H at the (10-13)[1-210] symmetric tilt grain boundary of hcp Ru, one solute atom per 0.67 nm² by r2SCAN (remark: this method missed its lab check) → minimum segregation energy over all sites, relative to an interstitial site in bulk Ru (negative if bound) -0.24 eV